Calculated properties

According to DFT-r2SCAN, AsHfNi [P-6m2] (spin-paired calculation) has a density of 11.14 g/cm³, a cohesive energy of 5.49 eV/atom and a states at Fermi level of 0.585 per eV per atom.
According to DFT-r2SCAN, Pt8Sc [I4/mmm] has a density of 19.13 g/cm³, an energy above competing phases of -16 meV/atom, a cohesive energy of 6.01 eV/atom and a states at Fermi level of 1.04 per eV per atom.
At the DFT-r2SCAN level, CoSbTi [P-62m] shows a density of 7.86 g/cm³, an energy above competing phases of 372 meV/atom, a cohesive energy of 4.27 eV/atom and a states at Fermi level of 0.56 per eV per atom.
According to OFR2, CaNNi [P42/mmc] has a density of 4.33 g/cm³ and a states at Fermi level of 0.43 per eV per atom.
At the r2SCAN+rVV10 level, GaLiMgPt [P63mc] shows a density of 7.47 g/cm³, an energy above competing phases of 50 meV/atom, a cohesive energy of 3.80 eV/atom and a states at Fermi level of 0.44 per eV per atom.
According to r2SCAN+rVV10, MgGa3 [I-42d] has a density of 5.07 g/cm³, an energy above competing phases of 181 meV/atom, a cohesive energy of 2.67 eV/atom and a states at Fermi level of 0.41 per eV per atom.
At the DFT-r2SCAN level, AsBa35GdGe15O4 [Pm] shows a density of 5.11 g/cm³, an energy above competing phases of 54 meV/atom, a cohesive energy of 3.58 eV/atom and a states at Fermi level of 0.13 per eV per atom.
At the DFT-r2SCAN level, Ni6CdZnB4 [P6422] shows a density of 8.06 g/cm³, an energy above competing phases of 42 meV/atom, a cohesive energy of 4.82 eV/atom and a states at Fermi level of 0.22 per eV per atom.
At the DFT-r2SCAN level, RbCuS4 [C2/c] shows a density of 3.04 g/cm³, an energy above competing phases of 15 meV/atom and a cohesive energy of 3.23 eV/atom.
According to DFT-r2SCAN, BaSm63 [Fm-3m] has a density of 7.29 g/cm³ and a states at Fermi level of 1.26 per eV per atom.
According to DFT-r2SCAN, S3Y2 [Fddd] (spin-paired calculation) has a density of 3.49 g/cm³ and a cohesive energy of 5.82 eV/atom. As measured, S3Y2 (P21/m) has a density of 3.82 g/cm³ and a cohesive energy of 5.91 eV per atom (heats of formation).
According to DFT-r2SCAN, CaLu4ZrN6 [C2/m] has a density of 9.49 g/cm³, an energy above competing phases of 15 meV/atom and a cohesive energy of 6.41 eV/atom.
At the DFT-PBEsol level, Ba2IrO6Ta [Fm-3m] shows a density of 9.44 g/cm³ and an energy above competing phases of 18 meV/atom.
At the r2SCAN+rVV10 level, Mg2CdBe2Te5 [P21] shows a density of 4.73 g/cm³, an energy above competing phases of 29 meV/atom and a cohesive energy of 3.20 eV/atom.
According to DFT-r2SCAN, BiMg2Nb3O20Pb4 [Cm] has a density of 7.35 g/cm³, an energy above competing phases of 47 meV/atom and a cohesive energy of 4.98 eV/atom.
At the r2SCAN+rVV10 level, F6KOs [R-3] shows a density of 5.11 g/cm³, an energy above competing phases of -148 meV/atom and a cohesive energy of 4.28 eV/atom.
At the r2SCAN+rVV10 level, Ga2PSb [Pna21] shows a density of 5.09 g/cm³, an energy above competing phases of 39 meV/atom and a cohesive energy of 3.42 eV/atom.
At the DFT-r2SCAN level, I2O14Zn6 [P-1] shows a density of 4.90 g/cm³, a cohesive energy of 3.22 eV/atom and a states at Fermi level of 0.282 per eV per atom.
According to r2SCAN+rVV10, CaCdO12Pd2Sn4 [Pmmm] has a density of 6.88 g/cm³, an energy above competing phases of 25 meV/atom and a cohesive energy of 4.80 eV/atom.
At the DFT-r2SCAN level, YThO3I [P-3m1] shows a density of 7.01 g/cm³, an energy above competing phases of 45 meV/atom and a cohesive energy of 6.86 eV/atom.
At the DFT-r2SCAN level, Ca2KNi2P4Ru4Si2 [I4/mmm] shows a density of 5.31 g/cm³, an energy above competing phases of 17 meV/atom, a cohesive energy of 4.99 eV/atom and a states at Fermi level of 0.39 per eV per atom.
At the r2SCAN+rVV10 level, Cs2Cu2SnSe2S2 [C2/m] shows a density of 5.06 g/cm³, an energy above competing phases of 18 meV/atom and a cohesive energy of 3.58 eV/atom.
According to r2SCAN+D4, As2Ge2La5 [P-3m1] has a density of 5.49 g/cm³, an energy above competing phases of 131 meV/atom and a states at Fermi level of 0.29 per eV per atom.
According to HSE06+D3, As15Br15S16Te2 [P1] (spin-paired calculation) has a density of 4.38 g/cm³.